Computed values

When Ag2SnSeSTe (Cc, no. 9) is calculated with optB88-vdW (remark: doubtful: it includes the strain energy of another functional's geometry), the Ag2SnSe2Te–Ag2SnS2Te mixing energy (Cmc21 endmembers as reference) is -0.922 meV atom⁻¹.